Within r2SCAN, Ti2Co3Pt3 (R-3m) (remark: doubtful) is found to have a B0 of 215 GPa.
Co1 Hf1 Si2 Zr1 (I-4m2, No. 119) was studied in PET-OMat-S (machine-learned potential), where its B0 equals 147 GPa.
Within PBEsol, Al3 Ni1 Pt1 Ru1 (P4mm, No. 99) is found to have a B0 of 198 GPa.
Within MEAM (force field), Co3Ni (Pmmn) is found to have a B0 of 197 GPa.
Within MACE-MPA-0 (machine-learned potential), C4 Hf1 Mo1 Nb2 (C2/m, No. 12) is found to have a B0 of 326 GPa.
In3 Rh2 Sc3 (P-62m, No. 189) was studied in PET-OMAD-S (machine-learned potential), where its B0 equals 98 GPa.
Within SevenNet-l3i5 (machine-learned potential), Co1 Si1 Zr2 (Pmc2_1, No. 26) is found to have a B0 of 147 GPa.
Within PBEsol, Ga1 I5 Rb4 (I4, No. 79) is found to have a B0 of 12 GPa.
Cd1 Cu4 Ge2 S2 Se6 Zn1 (Cm, No. 8) was studied in MACE-MPA-0+D3(BJ) (machine-learned potential), where its B0 equals 68 GPa.
Within PBEsol, La4AuBr5 (C2/m) is found to have a B0 of 20 GPa.
Fe2 Mn1 Ni3 (Amm2, No. 38) was studied in MEAM (force field), where its B0 equals 170 GPa.
Ru2CoAl3 (P4/mmm) was studied in PBEsol, where its B0 equals 209 GPa.
zincblende AlP (F-43m, No. 216) was studied in HSE06, where its B0 equals 91 GPa. In experiments on it, the bulk modulus is 95 GPa.
Within PET-OMAD-S (machine-learned potential), Al6P2As3Sb (Pmm2) is found to have a B0 of 68 GPa.
Within PET-OMAD-S+D3(BJ) (machine-learned potential), InGa2Al3Sb2P4 (P1) is found to have a B0 of 70 GPa.
Within SevenNet-l3i5 (machine-learned potential), C3 Hf1 Ta1 V1 (I4mm, No. 107) is found to have a B0 of 289 GPa.
Within PET-MAD-S 1.6 (machine-learned potential), Ag1 Al3 Cu3 (R3m, No. 160) is found to have a B0 of 104 GPa.
Hf2 Mo1 N2 Ti1 (Amm2, No. 38) was studied in PET-OMAD-S (machine-learned potential), where its B0 equals 217 GPa.
Ba1 F8 Mo2 (Immm, No. 71) was studied in PBEsol (remark: not the ground state), where its B0 equals 51 GPa.
Al2 Ta3 (P4/mbm, No. 127) was studied in EAM (force field), where its B0 equals 166 GPa.
Within PET-OMAD-S (machine-learned potential), Sc5Ag4Zn (P4/mmm) is found to have a B0 of 83 GPa.
Within PET-OMAD-S (machine-learned potential), GaAlSSe2 (Cc) is found to have a B0 of 30 GPa.
Within PET-OMat-S (machine-learned potential), Ag1 Sb1 Se3 (C2/m, No. 12) is found to have a B0 of 30 GPa.
Within PET-OMat-S (machine-learned potential), Al1 As4 Ga10 In1 Sb8 (P1, No. 1) is found to have a B0 of 47 GPa.